DFT results

crystal, symmetry, theory, real permittivity ε′ at 633 nm, imaginary part of the relative permittivity at 633 nm
Al3 Au4 Ca1 Sr2, "P-4m2, tetragonal", DFT (r2SCAN), -13, 13